Computed values

## Nb2Te (P4/nmm)
vdW-DF3-opt2 results
magnetic moment: 0.00 μB per atom

## Mg3NiO4 (Pm-3m)
HSE06, on the structure from r2SCAN+U, of the electrons alone, at long wavelengths results
RI: 1.882
n_max − n_min: 0.000